Wulff-shaped particle of brookite (Pbca) TiO2, bare, from bulk and surface energies alone
functional: PBEsol on r2SCAN+rVV10 geometries
remark: the same calculation in r2SCAN+rVV10 missed its lab check; probably wrong, as the bulk phases come out in the wrong order
equivalent sphere diameter above which it is more stable than the rutile (P42/mnm) phase (at that phase's density): 3.0 nm